formula, case, method, remark, result
amorphous Ga-Zn-O with Ga:Zn = 1:5, "Zn atom (bonded to 4 O; 3.41 Å from the defect) at an O vacancy holding one H (charge +1; as H on metal; the missing O was bonded to 1 Ga and 3 Zn; nearest metals Zn at 1.7 Å, Zn at 2.1 Å, Zn at 2.2 Å, Ga at 3.0 Å and Zn at 3.4 Å)", DFT (r2SCAN), such values missed their lab check; a learned potential made the glass, QCC C_Q for Zn-67 19.4 MHz; electric-field-gradient (EFG) asymmetry η 0.30
amorphous In-Zn-O with In:Zn = 1:3, "Zn atom (bonded to 4 O; 2.77 Å from the defect) at interstitial H (charge -1; as H on metal; nearest metals Zn at 1.6 Å, Zn at 1.7 Å, Zn at 2.8 Å, Zn at 3.1 Å and Zn at 3.2 Å)", LAK on r²SCAN geometries, such values missed their lab check; a learned potential made the glass; usually not the lowest form at this charge; includes a lasting rearrangement of the glass, QCC C_Q for Zn-67 31.2 MHz
amorphous Ga-Zn-O with Ga:Zn = 1:1, "Zn atom (neighbours O at 1.87, 1.95, 1.97 and 2.45 Å; nearest metal Zn at 2.74 Å; 2.5 Å from the defect) at an O vacancy (charge +2; the missing O was bonded to 4 Zn; nearest metals Zn at 2.3 Å, Zn at 2.5 Å, Zn at 2.7 Å, Zn at 2.7 Å and Ga at 3.3 Å)", HSE06 on r²SCAN geometries, such values missed their lab check; a learned potential made the glass, QCC C_Q for Zn-67 46.3 MHz; electric-field-gradient (EFG) asymmetry η 0.58
amorphous phase of In-Ga-Zn-O with 1:3:6 cation stoichiometry, "Zn atom (bonded to 4 O; 3.39 Å from the defect) (the higher in coupling of 2 such) at an O vacancy holding one H (charge -1; as H on metal; the missing O was bonded to 1 Ga and 2 Zn; nearest metals Ga at 1.8 Å, Zn at 1.9 Å, Zn at 2.5 Å, Ga at 2.9 Å and Zn at 3.4 Å)", LAK on r²SCAN geometries, "such values missed their lab check; a learned potential made the glass; it may ionize in a larger cell; metals trap two of the electrons, and in HSE06 such forms are almost never as stable as charge +1", QCC C_Q for Zn-67 20.4 MHz
amorphous phase of In-Ga-Zn-O with 2:1:3 cation stoichiometry, "Zn atom (bonded to 4 O at 1.90 to 2.01 Å), pristine structure from quench run 4", LAK on r²SCAN geometries, such values missed their lab check; a learned potential made the glass, QCC C_Q for Zn-67 20.4 MHz
amorphous In-Zn-O with In:Zn = 1:2, "Zn atom (bonded to 4 O; 2.98 Å from the defect) at an O vacancy (charge +2; the missing O was bonded to 1 In and 3 Zn; nearest metals Zn at 1.9 Å, Zn at 2.3 Å, In at 2.3 Å, Zn at 2.6 Å and Zn at 2.9 Å)", DFT (r2SCAN), such values missed their lab check; a learned potential made the glass, QCC C_Q for Zn-67 -17.9 MHz; electric-field-gradient (EFG) asymmetry η 0.23
amorphous In-Zn oxide (In:Zn = 1:5), "Zn atom (bonded to 4 O; 2.54 Å from the defect) at an O vacancy with one H 2.2 Å away (charge -1; as H on metal; the missing O was bonded to 4 Zn; the metals nearest to the vacant site are Zn at 1.6 Å, Zn at 1.6 Å, Zn at 1.9 Å, Zn at 2.3 Å and Zn at 3.4 Å)", DFT (r2SCAN), "such values missed their lab check; a learned potential made the glass; it may ionize in a larger cell; metals trap two of the electrons, and in HSE06 such forms are almost never as stable as charge +1", QCC C_Q for Zn-67 23.8 MHz; electric-field-gradient (EFG) asymmetry η 0.54
amorphous Ga-Zn-O with Ga:Zn = 1:2, "Zn atom (bonded to 4 O; 3.66 Å from the defect) at an O vacancy with one H 2.8 Å away (charge -1; as H on metal; the missing O was bonded to 3 Ga; the metals nearest to the vacant site are Ga at 1.5 Å, Ga at 1.6 Å, Ga at 2.5 Å, Zn at 3.3 Å and Zn at 3.7 Å)", HSE06 on r²SCAN geometries, "such values missed their lab check; a learned potential made the glass; metals trap two of the electrons, and in HSE06 such forms are almost never as stable as charge +1", QCC C_Q for Zn-67 26.7 MHz
amorphous In-Zn oxide (In:Zn = 2:1), "Zn atom (bonded to 5 O at 1.96 to 2.32 Å), defect-free, quenched sample 5", LAK on r²SCAN geometries, such values missed their lab check; a learned potential made the glass, QCC C_Q for Zn-67 24.6 MHz
amorphous phase of In-Ga-Zn-O with 5:1:3 cation stoichiometry, "Zn atom (bonded to 4 O; 3.78 Å from the defect) at an O vacancy holding one H (charge -1; as H on metal; the missing O was bonded to 2 In and 2 Zn; nearest metals Zn at 1.7 Å, Zn at 2.0 Å, In at 2.3 Å, In at 2.4 Å and Ga at 3.5 Å)", LAK on r²SCAN geometries, "such values missed their lab check; a learned potential made the glass; it may ionize in a larger cell; metals trap two of the electrons, and in HSE06 such forms are almost never as stable as charge +1", QCC C_Q for Zn-67 -34.7 MHz
amorphous In-Ga-Zn oxide (In:Ga:Zn = 1:1:4), "Zn atom (bonded to 4 O; 3.61 Å from the defect) at interstitial H (charge -1; as a hydroxyl; nearest metals Zn at 2.4 Å, Ga at 2.6 Å, Zn at 2.6 Å, Ga at 2.7 Å and Zn at 2.8 Å)", HSE06 on r²SCAN geometries, "such values missed their lab check; a learned potential made the glass; the structure isn't a minimum in HSE06; it may ionize in a larger cell; metals trap two of the electrons, and in HSE06 such forms are almost never as stable as charge +1; includes a lasting rearrangement of the glass", QCC C_Q for Zn-67 39.7 MHz
a-InGaZnO4 at a low density of 4.75 g/cm³, "Zn atom (bonded to 4 O; 3.51 Å from the defect) at an O vacancy holding two H (charge 0; as two H on metals; the missing O was bonded to 1 In and 3 Zn; nearest metals Zn at 1.8 Å, In at 1.9 Å, Zn at 2.0 Å, Zn at 3.2 Å and Zn at 3.2 Å)", LAK on r²SCAN geometries, "such values missed their lab check; a learned potential made the glass; includes a lasting rearrangement of the glass; the sign means little, as η is near 1", QCC C_Q for Zn-67 -24.8 MHz
amorphous phase of In-Ga-Zn-O with 2:1:1 cation stoichiometry, "Zn atom (bonded to 4 O at 1.89 to 2.01 Å), pristine structure from quench run 8", LAK on r²SCAN geometries, such values missed their lab check; a learned potential made the glass, QCC C_Q for Zn-67 -20.6 MHz
amorphous Ga-Zn-O with Ga:Zn = 2:1, "Zn atom (bonded to 4 O at 1.86 to 2.17 Å), pristine structure from quench run 5", r²SCAN with semicore states, such values missed their lab check; a learned potential made the glass, QCC C_Q for Zn-67 35.5 MHz
amorphous phase of In-Ga-Zn-O with 3:1:2 cation stoichiometry, "Zn atom (bonded to 4 O; 3.31 Å from the defect) at an O vacancy with one H 4.4 Å away (charge -1; as H on metal; the missing O was bonded to 3 In; the metals nearest to the vacant site are In at 1.5 Å, In at 2.2 Å, Ga at 2.5 Å, In at 2.7 Å and In at 3.5 Å)", LAK on r²SCAN geometries, "such values missed their lab check; a learned potential made the glass; it may ionize in a larger cell; metals trap two of the electrons, and in HSE06 such forms are almost never as stable as charge +1; includes a lasting rearrangement of the glass", QCC C_Q for Zn-67 -27.9 MHz
amorphous phase of In-Ga-Zn-O with 1:4:1 cation stoichiometry, "Zn atom (bonded to 4 O; 2.91 Å from the defect) at an O vacancy with one H 2.0 Å away (charge -1; as H on metal; the missing O was bonded to 1 In and 2 Ga; the metals nearest to the vacant site are Ga at 1.5 Å, In at 1.6 Å, Ga at 2.3 Å, Ga at 3.3 Å and Zn at 3.6 Å)", HSE06 on r²SCAN geometries, "such values missed their lab check; a learned potential made the glass; metals trap two of the electrons, and in HSE06 such forms are almost never as stable as charge +1", QCC C_Q for Zn-67 -23.1 MHz
amorphous phase of In-Ga-Zn-O with 5:1:6 cation stoichiometry, "Zn atom (bonded to 4 O at 1.94 to 2.17 Å), pristine structure from quench run 7", r²SCAN with semicore states, "such values missed their lab check; a learned potential made the glass; the sign means little, as η is near 1", QCC C_Q for Zn-67 26.0 MHz
amorphous In-Zn-O with In:Zn = 1:1, "Zn atom (bonded to 5 O; 2.56 Å from the defect) at interstitial H (charge +1; as a hydroxyl; nearest metals Zn at 2.3 Å, Zn at 2.3 Å, Zn at 2.6 Å, In at 2.6 Å and In at 2.8 Å)", HSE06 on r²SCAN geometries, such values missed their lab check; a learned potential made the glass, QCC C_Q for Zn-67 23.7 MHz
amorphous In-Ga-Zn oxide (In:Ga:Zn = 2:3:1), "Zn atom (bonded to 4 O at 1.94 to 2.12 Å), defect-free, quenched sample 3", LAK on r²SCAN geometries, such values missed their lab check; a learned potential made the glass, QCC C_Q for Zn-67 22.2 MHz
amorphous Ga-Zn-O with Ga:Zn = 5:1, "Zn atom (bonded to 4 O at 1.94 to 2.11 Å), pristine structure from quench run 4", LAK on r²SCAN geometries, such values missed their lab check; a learned potential made the glass, QCC C_Q for Zn-67 23.8 MHz
amorphous phase of In-Ga-Zn-O with 4:2:3 cation stoichiometry, "Zn atom (bonded to 4 O; to 5 O without the defect; 2.10 Å from the defect) at an O vacancy (charge 0; the missing O was bonded to 1 In, 1 Ga and 2 Zn; nearest metals Ga at 1.5 Å, Zn at 1.7 Å, Zn at 2.1 Å, In at 2.4 Å and Zn at 3.4 Å)", DFT (r2SCAN), such values missed their lab check; a learned potential made the glass, QCC C_Q for Zn-67 -21.2 MHz; electric-field-gradient (EFG) asymmetry η 0.85
amorphous phase of In-Ga-Zn-O with 1:1:2 cation stoichiometry, "Zn atom (bonded to 4 O; 3.92 Å from the defect) at an O vacancy (charge +2; the missing O was bonded to 1 In, 1 Ga and 1 Zn; nearest metals In at 2.2 Å, Ga at 2.3 Å, Zn at 2.4 Å, Zn at 3.2 Å and Zn at 3.3 Å)", DFT (r2SCAN), such values missed their lab check; a learned potential made the glass, QCC C_Q for Zn-67 8.1 MHz; electric-field-gradient (EFG) asymmetry η 0.62